Simulation summary

At the r2SCAN meta-GGA level, Pb2MgWO6 (space group Fm-3m) (on the lattice of Ba2MgWO6) shows a mean distance to the nearest neighbour of 2.145 Å and a mean distance from the Pb site to its 12 nearest neighbours of 2.870 Å. According to rev-vdW-DF2, Ni3InN (space group Pm-3m, cubic) has a volume of 11.6 Å³ per atom.